At the r2SCAN meta-GGA level, a neutral phosphorus vacancy (site 2 of 2) in triclinic RhAsP in P1, triclinic (36-atom cell, from the pure elements) shows an E<sub>form</sub> of 3.07 eV.
At the SevenNet-l3i5+D3(BJ) (machine-learned potential) level, a neutral N-on-Sc antisite in YScGa2N4 in P2/m (32-atom cell, from the pure elements) shows an E<sub>form</sub> of 6.87 eV.
At the r2SCAN meta-GGA level, a neutral Nb vacancy in Ba2GaNbO6 in P4/mmm (40-atom cell, from the pure elements) shows an E<sub>form</sub> of 16.28 eV.
According to r2SCAN meta-GGA, a neutral In-on-Sr antisite (5-fold site) in Ba2Sr3In5Sn in P-6m2 (33-atom cell, from the pure elements) has an E<sub>form</sub> of 1.47 eV.
According to HSE06 hybrid DFT, a neutral yttrium vacancy in orthorhombic BaY<sub>2</sub>O<sub>4</sub> in Cmcm, orthorhombic (28-atom cell, from the pure elements) (remark: doubtful: it includes the strain energy of another functional's geometry) has an E<sub>form</sub> of 12.96 eV.
At the PET-OMAD-S (machine-learned potential) level, a neutral tellurium vacancy (site 5 of 6) in monoclinic BiSb<sub>2</sub>GaTe<sub>6</sub> in Cm, monoclinic (30-atom cell, from the pure elements) (remark: doubtful: it includes the strain energy of another functional's geometry) shows an E<sub>form</sub> of 1.29 eV.
According to SevenNet-l3i5 (machine-learned potential), a neutral Se interstitial in Cu3AsSe4 in Pmn21 (32-atom cell, from the pure elements) has an E<sub>form</sub> of 0.92 eV.
At the r2SCAN+D3(BJ) level, a neutral native oxygen interstitial in monoclinic Ti<sub>2</sub>VO<sub>5</sub> in C2/c, monoclinic (32-atom cell, from the pure elements) (remark: doubtful: it includes the strain energy of another functional's geometry) shows an E<sub>form</sub> of -0.61 eV.
At the HSE06+D3(BJ) level, a neutral selenium vacancy (site 5 of 5) in trigonal ordered Sn<sub>0.8</sub>Ge<sub>0.2</sub>Se<sub>2</sub> in P-3m1, trigonal (45-atom cell, from the pure elements) (remark: doubtful: it includes the strain energy of another functional's geometry) shows an E<sub>form</sub> of 1.66 eV.
At the DFT-LDA level, a neutral Y-on-In antisite in Y3NiIn3Si2 in P31m (27-atom cell, from the pure elements) (remark: doubtful: it includes the strain energy of another functional's geometry) shows an E<sub>form</sub> of -0.16 eV.
At the HSE06 hybrid DFT level, a neutral phosphorus vacancy in tetragonal SrMoNiP<sub>2</sub> in I-4m2, tetragonal (25-atom cell, from the pure elements) (remark: doubtful: it includes the strain energy of another functional's geometry) shows an E<sub>form</sub> of 4.18 eV.
According to GGA-PBEsol, a neutral N vacancy (site 3 of 3) in YSc3In2N6 in C2 (36-atom cell, from the pure elements) has an E<sub>form</sub> of 2.78 eV.
According to GGA-PBEsol, a neutral indium vacancy (site 3 of 3) in monoclinic SrPd<sub>6</sub>In<sub>6</sub> in C2/m, monoclinic (26-atom cell, from the pure elements) has an E<sub>form</sub> of 1.92 eV.
At the HSE06 hybrid DFT level, a neutral Cd-on-Zn antisite (site 2 of 2) in Mg3CdZn2S6 in Cm (36-atom cell, from the pure elements) (remark: doubtful: it includes the strain energy of another functional's geometry) shows an E<sub>form</sub> of 0.43 eV.
According to optB88-vdW, neutral antisite niobium on the tantalum sublattice in monoclinic Ta<sub>2</sub>Nb<sub>4</sub>Si<sub>5</sub> in C2/c, monoclinic (44-atom cell, from the pure elements) (remark: doubtful: it includes the strain energy of another functional's geometry) has an E<sub>form</sub> of -0.13 eV.
At the SevenNet-0+D3(BJ) (machine-learned potential) level, a neutral barium vacancy (site 1 of 2) in orthorhombic Ba<sub>3</sub>SiO in Imma, orthorhombic (30-atom cell, from the pure elements) shows an E<sub>form</sub> of 1.43 eV.
According to HSE06 hybrid DFT, a neutral P-on-Ga antisite (site 3 of 3) in InGa5P6 in Pmm2 (24-atom cell, from the pure elements) (remark: doubtful: it includes the strain energy of another functional's geometry) has an E<sub>form</sub> of 3.32 eV.
According to vdW-DF-C09, neutral antisite copper on the magnesium sublattice in trigonal Mg<sub>3</sub>Y<sub>3</sub>IrAgCu in P3, trigonal (27-atom cell, from the pure elements) (remark: doubtful: it includes the strain energy of another functional's geometry) has an E<sub>form</sub> of 0.52 eV.
At the GGA-PBEsol level, neutral antisite gold on the magnesium sublattice in monoclinic MgAu<sub>2</sub>O<sub>4</sub> in C2/c, monoclinic (28-atom cell, from the pure elements) (remark: doubtful: it relaxed to a cell whose proportions differ from the given one's by over 8%) shows an E<sub>form</sub> of 6.40 eV.
At the HSE06 hybrid DFT level, neutral antisite lanthanum on the silver sublattice (next to 6 Ag, 3 Ba, 4 Ca and 1 La) in rhombohedral BaCa<sub>2</sub>LaAg<sub>4</sub> in R-3m, rhombohedral (32-atom cell, from the pure elements) (remark: doubtful: it includes the strain energy of another functional's geometry) shows an E<sub>form</sub> of 1.83 eV.
According to optB88-vdW, a neutral Ag vacancy (14-fold site) in LaAg6Al2 in P4/mmm (36-atom cell, from the pure elements) (remark: doubtful: it includes the strain energy of another functional's geometry) has an E<sub>form</sub> of 0.88 eV.
At the HSE06 hybrid DFT level, neutral oxygen at an interstitial site in monoclinic ordered Mg<sub>0.4</sub>Hg<sub>0.2</sub>Zn<sub>0.4</sub>Se in Cm, monoclinic (30-atom cell, from the pure elements) (remark: doubtful: it includes the strain energy of another functional's geometry) shows an E<sub>form</sub> of -0.25 eV.
According to GGA-PBEsol, a neutral Zr-on-Cu antisite in ZrCu4Zn in F-43m (24-atom cell, from the pure elements) has an E<sub>form</sub> of 2.15 eV.
At the PET-OMat-S (machine-learned potential) level, a neutral manganese vacancy in hexagonal Mn<sub>2</sub>ZnC in P6<sub>3</sub>/mmc, hexagonal (32-atom cell, from the pure elements) shows an E<sub>form</sub> of 1.82 eV.